fluorine-terminated bixbyite-type In$_2$O$_3$(111) with a F surface density of 3.4 nm⁻², ligand transfer F* + HCl → Cl* + HF, which hands Cl to a top In atom (originally bonded to 3 O and 3 F), A = 1.78 nm² per surface cell
functional: r²SCAN+rVV10
zero-point energy contribution to the activation energy from the adsorbed state: -0.01 eV
ΔZPE‡ (separated reactants → TS): 0.04 eV
ZPE correction to the adsorption energy before reaction: 0.04 eV
ΔE$_{ZPE}$ for the reaction, from isolated reactants to isolated products: 0.05 eV

the aqueous oxidation of the Ge-H bond of GeH(GeH3)2-H (a cluster model of germanium) by H2O2 with F⁻, 3 further explicit waters, etchant at 1 mol/L, its parts already together, one-step oxidation
functional: ωB97M-V/SMD//B3LYP-D4
remark: this method missed its lab check; B3LYP-D4 and ωB97M-V disagree, so the saddle may be misplaced; probably too high, as this functional overestimates saddles with a long O-O bond; ωB97M-V's barriers for Ge and SiGe are far above those from measured etch rates
gas-phase electronic component of the free-energy barrier at 25 °C: 126.3 kJ mol⁻¹
continuum solvation contribution to the Gibbs energy of activation at 25 °C: -1.9 kJ mol⁻¹
ZPE correction to the activation free energy at 25 °C: -9.4 kJ mol⁻¹
ΔH$_{therm}$ contribution to ΔG‡(25 °C): 4.5 kJ mol⁻¹
−TΔS contribution to ΔG‡ at 25 °C: 41.6 kJ mol⁻¹

the Σ29 (730)[001] symmetric tilt grain boundary in fcc Ir
functional: r²SCAN
remark: this method missed its lab check
grain boundary energy per unit area: 1.853 J/m2
excess volume divided by interface area, δV: 0.41 Å

titanium disilicide (space group Fddd, No. 70), Fe on the Si site (Fe$_{\mathrm{Si}}$)
functional: r²SCAN
remark: not checked against measurements
E$_{sol}$(Fe), μ_Fe = E$_{bulk}$(Fe), μ_Si = E$_{bulk}$(Si): 1.49 eV

the gas-phase reaction Mg(iPr-amd)2 + H2O → Mg(OH)(iPr-amd) + HiPr-amd, iPr-amd: N,N'-diisopropylacetamidinato
functional: ωB97M-V
absolute value of the TS imaginary frequency: 46 cm⁻¹
r‡(O···H), breaking: 1.024 Å
r‡(Mg···N), breaking: 2.614 Å
internuclear distance of the partially formed N-H bond in the activated complex: 1.652 Å
internuclear distance of the partially formed Mg-O bond in the activated complex: 2.051 Å

wurtzite AlN (space group P63mc), interstitial C, net spin 1 μB at charge +1 and 2 μB at charge 0
functional: HISS
remark: the spin is unsure; this method missed its lab check
trap level E$_t$ − E$_v$ (+/0): 3.26 eV
trap depth E$_c$ − E$_t$ (+/0): 3.36 eV

free-standing (110) slab of monoclinic (P21/c) ZrO$_2$ with 8 cation layers, pristine surfaces, ε$_{biaxial}$ = -1.5%
functional: r²SCAN+rVV10
remark: not checked against measurements; the k-mesh can miss a band edge
electron affinity measured from the bulk E$_C$ to the mean of the two surface vacuum levels: 1.87 eV

SiO2 on Si(001) (model 3), O atom (bonded to 2 Si at 1.65 to 1.66 Å with an angle of 156°; 1.9 Å from the defect's centre; at the interface) at a Si vacancy (charge 0; 0.6 Å into the Si from the interface) in a stack
functional: HSE06 ΔSCF
remark: atoms' shifts narrowly missed their lab check; one small model of the interface; includes a wider rearrangement of the stack; atoms move off their sites
O 1s core-level shift with respect to the mean binding energy in the interior of a-SiO$_2$ without the defect: -1.06 eV

gas-phase reaction Rh(MeCp)(cod) → Rh(cod) + MeCp, cod: 1,5-cyclooctadiene
functional: a collision-limit estimate on CCSD(T)//PBE0-D3(BJ)
remark: not checked against measurements
log₁₀ of the upper-bound high-pressure-limit rate coefficient in s⁻¹ at 200 °C: -24.5
log₁₀ of the upper-bound high-pressure-limit rate coefficient in s⁻¹ at 300 °C: -16.6
log₁₀ of the upper-bound high-pressure-limit rate coefficient in s⁻¹ at 400 °C: -11.0

α-quartz SiO2 (space group P3221), interstitial Ag, charge +1, atom: Si with 4 O at 1.59 to 1.65 Å, 2.9 Å from the defect
functional: HSE06 ΔSCF on r²SCAN geometries
remark: such values missed their lab check; the frozen core may make Si's shifts 10 to 20% too large
Si 2p core-electron binding energy shift (ΔCEBE) relative to the pristine lattice: 1.21 eV

hydroxylated α-Al2O3(1-102), with 4.1 terminal OH and 4.1 bridging OH per nm², surface O atom (bonded to H and Al; accepting an H bond from O; level with the surface's top heavy atom; one of 5 alike)
functional: r²SCAN+rVV10
oxygen–hydrogen bond length: 0.96 Å
oxygen–aluminum bond length: 1.79 Å
H···acceptor distance of the hydrogen bond accepted from O: 1.65 Å

Cl solute at the Σ5(210)[001] STGB in fcc Rh, one impurity atom per 0.81 nm²
functional: RPBE
remark: only its sign in r2SCAN was checked against measurements
solute-induced change in the work of separation per solute atom in the Rice-Wang model, lowest-energy site on either fracture surface (negative = embrittling): -3.65 eV

Sn substituting for one Mo atom in the outermost plane of stepped Mo(321)
functional: BEEF-vdW on rescaled rev-vdW-DF2 geometries
remark: the same calculation in rev-vdW-DF2 missed its lab check on pure metals
E$_f$(Sn_Mo) with μ_Sn from solid α-Sn and μ_Mo from solid Mo: -1.88 eV
E$_{seg}$ (vs. equivalent site 4.0 Å deep, negative when this site is preferred): -2.63 eV

IrAl (space group Pm$\bar{3}$m, No. 221), N atoms randomly occupying interstitial sites, 2.8 defects/100 lattice sites, MLIP-chosen starting site
functional: LDA on PBEsol geometries
remark: the interstitials may not be on their most stable site; many interstitials left their starting site
density of states at the Fermi level: 0.19 states/(eV atom)

amorphous HfO2 with 6.7 OH per nm², reaction O-H* + Hf(NEtMe)4 → O-Hf(NEtMe)3* + HNEtMe (Hf(NEtMe)4 = tetrakis(ethylmethylamido)hafnium) at a full inhibitor layer of trimethoxy(propyl)silane (bound by Si(nPr)(OMe)3 + H* → SiC5H13O2* + CH4O; 2.5 per nm²), less one molecule per cell,, 1.19 nm² cell, gas at 10 Pa
functional: transition-state theory on r²SCAN+rVV10
remark: not checked against measurements; one patch of a glass that a learned potential made; with estimated vibrations
log10 of the reverse rate constant in s⁻¹ at 250 °C: 2.8
log10 of the reactive uptake coefficient at 250 °C: -13.7

aqueous [Zn(C2H8N2)(H2O)4]²⁺, octahedral, singlet, ligand bound by 2 amine N; ligand, in any protonation state: ethylenediamine
functional: ωB97M-V/SMD//B3LYP-D4 with no outer waters
q$_{IAO}$(Zn): 1.54 e
intrinsic atomic orbital charge on the ethylenediamine ligand: 0.21 e
average IAO charge per water ligand: 0.06 e
highest IAO charge on any H atom: 0.433 e

carbon (space group Fd$\bar{3}$m, No. 227), substitutional Mg (Mg$_{\mathrm{C}}$), charge 0, spin 1, about C3v symmetry, nucleus: C with 4 C at 1.54 to 1.56 Å, 2.53 Å from the atom with the most spin, mean of 3 alike
functional: DD-PBE0 on HSE06 geometries
¹³C isotropic hyperfine parameter a$_{iso}$: 3.24 MHz
¹³C anisotropic hyperfine parameter b (A∥ = a + 2b): -0.63 MHz
spin-up minus spin-down electron count in the atom's Voronoi cell: 0.011 electrons

hydrogen-covered silicon (001) 2×1 surface, reaction SiH4(g) + H* → SiH3* + H2(g) (exchange with a surface group; the two bonds swap partners) at a surface Ge atom next to Si, lateral cell area of 2.36 nm²
functional: transition-state theory on r²SCAN+rVV10
remark: not checked against measurements
log10 r (r in s⁻¹ per free site), from the gas phase at 1 Torr and 400 °C: -12.8
log10 r (r in s⁻¹ per free site), from the gas phase at 1 Torr and 600 °C: -8.9
log10 r (r in s⁻¹ per free site), from the gas phase at 1 Torr and 800 °C: -6.5
log10 r (r in s⁻¹ per free site), from the gas phase at 1 Torr and 1000 °C: -4.8

gaseous FeCp(NH2)⁺, quartet, cation of: amido(cyclopentadienyl)iron
functional: ωB97M-V//ωB97X-D3(BJ)
remark: a structure keeps a stray imaginary mode
electronic energy of the S = 1/2 state relative to the S = 3/2 state: 0.17 eV
E(sextet) − E(quartet): 0.26 eV

amorphous Si$_3$N$_4$ surface with 4.3 F atoms and 4.3 NH groups per nm², MoCl5 adsorbed, slab cell with a surface area of 1.16 nm²
functional: transition-state theory on HSE06-D3(BJ)//r²SCAN+rVV10
remark: not checked against measurements; one patch of a glass that a learned potential made; the slab has a lower form
Arrhenius activation energy of molecular desorption at 250 °C: 1.05 eV
base-10 logarithm of the rate constant for desorption of the intact molecule in s⁻¹ at 150 °C: 5.1
base-10 logarithm of the rate constant for desorption of the intact molecule in s⁻¹ at 250 °C: 7.5
base-10 logarithm of the rate constant for desorption of the intact molecule in s⁻¹ at 350 °C: 9.1
base-10 logarithm of the rate constant for desorption of the intact molecule in s⁻¹ at 450 °C: 10.3

a shorted capacitor of polar (Pca21) Hf0.5Zr0.5O2 (001) between Ir(111) electrodes, 8 cation planes thick, ordered alloy, fcc Ir strained to fit the film, abrupt single-domain model, polarization counted from cubic fluorite
functional: LDA on r²SCAN+rVV10 geometries
remark: the same calculation in r2SCAN+rVV10 missed its lab check; the electrode is strained by up to 6.7%; includes any change in the interface's bonding
ferroelectric modulation of the electron barrier height (polarisation away from minus towards the electrode): -0.09 eV

a-InGaZnO$_4$, O atom (bonded to 2 In, 1 Ga and 1 Zn; 3.99 Å from the defect) at an O vacancy (charge 0; the missing O was bonded to 1 In, 1 Ga and 2 Zn; nearest metals Ga at 1.5 Å, Zn at 1.7 Å, In at 2.3 Å, Zn at 2.6 Å and Zn at 3.3 Å)
functional: HSE06 on r²SCAN geometries
remark: such values missed their lab check; a learned potential made the glass
electric quadrupole coupling constant C_Q of the O-17 nucleus: -2.66 MHz

gas-phase dissociative electron attachment e⁻ + MgMe(OH) → MgMe + OH⁻
functional: r²SCAN-D4//ωB97X-D3(BJ)
remark: not checked against measurements
thermodynamic threshold (T = 0 K): 2.93 eV

Cd_Sn in free-standing monolayer 1T-SnS$_2$
functional: dielectric-dependent range-separated hybrid r²SCAN
equilibrium charge state at midgap: 0.00 e
upper end of the range of stable charges: 1 e
minimum stable defect charge q$_{min}$: -2 e